DFT results

We ran HSE06 on r²SCAN geometries on a Zn atom (bonded to 5 O; to 4 O without the defect; 2.62 Å from the defect) at an O vacancy holding two H (charge +2; as one H on metal and a hydroxyl; the missing O was bonded to 2 Ga and 1 Zn; nearest metals Ga at 1.7 Å, Ga at 2.1 Å, Zn at 2.2 Å, Zn at 3.3 Å and Zn at 3.5 Å) in amorphous Ga-Zn oxide (Ga:Zn = 1:1) (remark: such values missed their lab check; a learned potential made the glass) and found that its zinc-67 quadrupolar coupling C_Q is -40.4 MHz.
When hydrogen interstitial in low-density a-InGaZnO$_{4}$ with a density of 5.53 g cm⁻³ (mean over samples, E$_{F}$ = E$_{c}$, versus ½H$_{2}$) is calculated with HSE06 (relaxed in HSE06) (remark: a learned potential made the glass; the activation energy is too high, to judge by measurements), the formation plus migration energy for long-range diffusion, from the lowest-energy site, charge state +1 is 0.43 eV.
When H$_{\mathrm{N}}$ in h-boron nitride (P6$_{3}$/mmc, hexagonal) (growth conditions chosen to minimise the dopant's formation energy, chemical potentials of -0.71 eV (H) and -2.81 eV (N) referenced to the elements) is calculated with r²SCAN+rVV10 with HSE06 band edges (remark: not checked against measurements), the formation energy in the +2 charge state with the Fermi level at the valence band maximum is 1.87 eV, the formation energy in the +1 charge state with the Fermi level at the valence band maximum is 3.45 eV, the formation energy in the 0 charge state with the Fermi level at the valence band maximum is 4.68 eV, the formation energy in the -1 charge state with the Fermi level at the valence band maximum is 9.59 eV and the defect formation energy with E$_{F}$ halfway between the VBM and CBM is 4.68 eV.
When Sn single atom on pristine 1T-phase ZrS$_{2}$ monolayer, free-standing (where the adatom comes to rest) is calculated with r²SCAN+rVV10 (remark: the spin state depends on the k-mesh), the m$_{Hirshfeld}$(Sn) is 0.03 μ_B and the total magnetisation is 2 μ_B.
We ran RPBE//rev-vdW-DF2 on the reaction CH2* → CH* + H* on Ir(111) precovered with 3.9 C per nm² (1.03 nm² cell) (remark: the search may have missed a lower arrangement of the layer; the clean surface's value is doubtful) and found that its change in transition-state energy from the clean surface, with both energies relative to the gas is 0.31 eV.
We ran r²SCAN with HSE06 band edges on Ag$_{\mathrm{C}}$ in 4H-silicon carbide (at the 2b Wyckoff position, CN = 4 (Si), d$_{avg}$ = 1.88 Å, growth conditions most favourable for incorporation, Δμ(Ag) = 0 eV, Δμ(C) = -0.59 eV, zero = pure element) (remark: not converged with the cell's size; an unsure finite-size correction; not checked against measurements) and found that its formation energy in the +3 charge state with the Fermi level at the valence band maximum is 2.92 eV.
We ran CCSD(T)//ωB97X-D3(BJ) on the fragmentation of AlBr into aluminum and bromine atoms in the vapor phase (remark: not checked against measurements) and found that its BDE at 0 K is 4.46 eV.
We ran ωB97X-D3(BJ) on the gas-phase reaction Mo(MeCp)(CO)2(NO) + Si(OH)4 → Mo(OSi(OH)3)(CO)2(NO) + MeCpH (second reactant: a molecular model of a silanol, in a model with no Si-H; surface modeled: silica; MeCpH: 1-methylcyclopentadiene) and found that its d(Mo-C) for the reacting bond of reactant 1 is 2.33 Å, its BO_Mayer(Mo–C) of the reacting bond in reactant 1 is 1.75, its Hirshfeld atomic charge on molybdenum in reactant 1 is 0.35 e, its length of the reacting H–O bond in the second reactant is 0.96 Å and its MBO of the reacting H–O bond in reactant 2 is 0.94.
When the gas-phase dissociation IrCp(CO)(CNMe)⁺ → Ir(CO)(CNMe)⁺ + Cp (CNMe: methyl isocyanide) is calculated with ωB97M-V//ωB97X-D3(BJ) (remark: not checked against measurements; a ground state's spin is unsure), the dissociation energy (T = 0 K) is 4.81 eV.
When the reaction MoCl5 → MoCl4* + Cl* at a full inhibitor layer of trimethylamine (bound by NMe3 → C3H8N* + ½ H2; 3.4 per nm²), less one molecule per cell, on bare W(110) (1.48 nm² cell) is calculated with r²SCAN+rVV10 (remark: not checked against measurements; other bonds change too), the E(adsorbed products) − E(separated reactants) is -5.76 eV.
When the reaction RuCp(CO)2* → RuCp(CO)* + CO* on Ru(0001) is calculated with harmonic transition-state theory on rev-vdW-DF2 (remark: this method missed its lab check on barriers), the log₁₀ of the forward rate constant k$_{f}$ (s⁻¹) at 200 °C is 9.8, the log₁₀ of the forward rate constant k$_{f}$ (s⁻¹) at 300 °C is 10.4, the log₁₀ of the forward rate constant k$_{f}$ (s⁻¹) at 400 °C is 10.8 and the log10 of the reverse rate coefficient in s⁻¹ per surface site at 300 °C, for unit coverages of the reacting species is 8.6.
We ran r2SCAN on Zn$_{\mathrm{Si}}$ in beta-silicon nitride (P6$_{3}$/m, hexagonal) (lowest-energy configuration for each charge state) (remark: the supercell may bias an open shell's anisotropy; not checked against measurements) and found that its rate of change of formation energy with (001) in-plane biaxial tensile strain at charge 0 is -236 meV/%, its strain sensitivity of the defect formation energy under [100] uniaxial tensile stress, signed minimum over orientations (q = 0) is -113 meV/% and its rate of change of the formation energy with uniaxial-stress tensile strain along [100], q = 0, highest value over orientations is -30 meV/%.
When Pca2₁ Hf$_{0.5}$Zr$_{0.5}$O$_{2}$ with 12.5% Nd on cation sites, compensated by vacancies on 3.12% of O sites (zero stress, single Hf$_{14}$Zr$_{14}$Nd$_{4}$O$_{62}$ SQS, homogeneous polarization switching via Pbcm, O ions crossing the cation planes) is calculated with r²SCAN+rVV10, the average anion displacement during polarization switching, measured against the cations is 0.764 Å and the average dynamical charge per anion along the switching path is -2.01 e.
When layered hexagonal (held flat) Ga0.75Sc0.25N with Al on 50% of the cation sites (stress-free, one quasi-random Al24Sc12Ga12N48 cell) is calculated with r2SCAN, the a-axis lattice parameter is 3.406 Å and the cell length c is 4.357 Å.
We ran PBEsol ΔSCF on HSE06 geometries on the mean line of the regular Si atoms inside the amorphous SiO2 in a stack of SiO$_{2}$/relaxed Si$_{0.75}$Ge$_{0.25}$(001) (remark: one small model of the interface; the alloy is an ordered stand-in; the frozen core made Si's shifts 12% too large in test molecules; includes this model's interface dipole) and found that its silicon 2p binding energy minus its average over the interior of the Si$_{0.75}$Ge$_{0.25}$ is 3.95 eV.
We ran r2SCAN on interstitial H paired with Cl substituting for Cu in cubic copper (Fm-3m, cubic) (cell with 108 lattice sites, defect–defect distance 4.03 Å, 1 bridging host atom, H 6-fold coordinated to Cu) (remark: not checked against measurements) and found that its binding energy E$_{b}$ (positive values indicate an attractive interaction) is -0.037 eV.
We ran TASK on interstitial H near the interface of Al2O3 on GaN(0001) (3.7 Å into the amorphous Al2O3 from interface 1, the Ga face, (0001), of GaN against Al2O3, bonded to 1 O at charge +1, bonded to 1 Al at charge -1) (remark: one site in one model; one charge is only metastable; its depth differs with its charge; the same calculation in HSE06 missed its lab check) and found that its trap energy E$_{T}$ − E$_{V}$ for the +1/0 transition, with respect to the GaN valence band is 4.39 eV.
We ran ωB97X-D3(BJ) on gaseous AsH2Br (name: bromoarsine) and found that its distance from central As to ligand H is 1.518 Å, its r(As-Br) is 2.333 Å, its Br-As-H bond angle is 95 deg and its hydrogen–arsenic–hydrogen angle is 92 deg.
We ran r²SCAN + Landauer transport on the bcc Mo Σ3 (111)[1-10] symmetric tilt GB with Ti at the boundary (sitting substitutionally on Mo positions, solute excess counted as 1.45 solute atoms per nm²) (remark: this method missed its lab check on pure metals' clean boundaries; the solute hardly binds there; the solute's site lies off the boundary plane; may not be converged) and found that its segregation-induced change in GB specific resistance is -0.009 fΩ m², its specific resistance is 0.777 fΩ m², its ⟨R⟩, average electron reflection probability is 48.5 % and its areal Landauer conductance is 0.6235 ×10¹⁵ S/m².
We ran PBEsol on r²SCAN+rVV10 geometries on a rutile-based superlattice of TiO$_{2}$ and SiO$_{2}$ layered parallel to the (110) plane (1 and 3 cation planes in turn, stress-free, space group Pmm2, the ideal rutile cell's axes a ≤ b) (remark: not checked against measurements) and found that its mean Born dynamical charge of oxygen in the a direction is -2.15 e, its mean O BEC along b is -2.15 e and its average Born effective charge of O along the c axis is -2.39 e.
When a free pair of neutral oxygen and barium atoms (energies in the center-of-mass system, collision at zero impact parameter, lowest state found) is calculated with scalar-relativistic PBE0 (remark: not checked against measurements), the distance of closest approach at 1 eV is 1.427 Å, the distance of closest approach at 3 eV is 1.384 Å, the distance of closest approach at 10 eV is 1.281 Å, the distance of closest approach at 30 eV is 1.131 Å, the distance of closest approach at 100 eV is 0.923 Å and the distance of closest approach at 300 eV is 0.702 Å.
We ran RPBE//r²SCAN+rVV10 on the reaction O(surface) + F2(g) → 2 F(surface) + 1/2 O2(g) on F-substituted fluorinated rutile SnO$_{2}$(110) (4.7 O/nm² replaced, 2 F per O, starting from 4.7 terminal and 4.7 bridge-bonded F/nm²) (surface area of 1.29 nm² per cell) (remark: not checked against measurements; a rebuilt layer, which a real surface needn't reach; sensitive to the slab's thickness) and found that its mean energy of reaction for building up this coverage from zero is -3.25 eV.
When a free pair of neutral phosphorus and tellurium atoms (lowest-energy state found, separate α and β spatial orbitals) is calculated with scalar-relativistic Hartree-Fock (remark: unlike r2SCAN's), the net number of unpaired spins at a separation of 0.4 Å is 3.
We ran r2SCAN on the Σ = 33 (441) STGB (misorientation axis [1-10]) in bcc tantalum (remark: not checked against measurements; may depend on the cell's size) and found that its W$_{sep}$ (work of separation) is 4.25 J/m2.